When Cs2RbScBi2 (Ibam) is calculated with r2SCAN+rVV10, the nearest-neighbour Sc–Bi distance is 2.96 angstrom, the nearest-neighbour Rb–Bi distance is 3.65 angstrom and the nearest-neighbour Cs–Bi distance is 3.92 angstrom.

When CH14CoN11O7 (I41md) is calculated with r2SCAN+rVV10 shifted to the HSE06 gap, the index of refraction at 589 nm for light polarized perpendicular to the c-axis is 1.73 and the refractive index nc at 589 nm is 1.92.

When BaCu4Sb2 (R-3m) is calculated with DFT-r2SCAN, the Ba 5p orbital occupancy per atom is 6.0, the DOS-weighted average of E − EF over occupied Ba 5p states is -14.16 eV, the Cu 3d orbital occupancy per atom is 9.8, the DOS-weighted average of E − EF over occupied Cu 3d states is -3.18 eV, the Sb 5s orbital occupancy per atom is 1.7 and the DOS-weighted average of E − EF over occupied Sb 5s states is -9.98 eV.

We ran DFT-r2SCAN on Ba2NpO4 (I4/mmm) and found that its Np local moment is 2.57 μB.